First-principles data

When half-Heusler ThNiSn is calculated with hybrid DFT (HSE06), the HSE06 bulk modulus is 107 GPa, the HSE06 shear modulus G is 57 GPa and the HSE06 Young's modulus is 145 GPa. We ran hybrid DFT (HSE06) on ZnIn2GeN4 (I-42m) and found that its HSE06 bulk modulus is 160 GPa, its HSE06 shear modulus G is 76 GPa and its HSE06 Young's modulus is 197 GPa. We ran hybrid DFT (HSE06) on Ba2PbSb2O8 (R-3m) and found that its HSE06 bulk modulus is 73 GPa, its HSE06 shear modulus G is 22 GPa and its HSE06 Young's modulus is 60 GPa. We ran hybrid DFT (HSE06) on KV3O7 (C2/m) and found that its HSE06 bulk modulus is 68 GPa, its HSE06 shear modulus G is 37 GPa and its HSE06 Young's modulus is 95 GPa. We ran hybrid DFT (HSE06) on MgMoN2 (P63/mmc) and found that its HSE06 bulk modulus is 276 GPa, its HSE06 shear modulus G is 210 GPa and its HSE06 Young's modulus is 503 GPa. When CuHg2InS4 (I-4) is calculated with hybrid DFT (HSE06), the HSE06 bulk modulus is 63 GPa, the HSE06 shear modulus G is 22 GPa and the HSE06 Young's modulus is 60 GPa. When Ba5Ta4O15 (P-3m1) is calculated with hybrid DFT (HSE06), the HSE06 bulk modulus is 125 GPa, the HSE06 shear modulus G is 64 GPa and the HSE06 Young's modulus is 164 GPa. We ran hybrid DFT (HSE06) on Li2ZnGeO4 (lithium zinc germanate) (Pc) and found that its HSE06 bulk modulus is 88 GPa, its HSE06 shear modulus G is 47 GPa and its HSE06 Young's modulus is 120 GPa.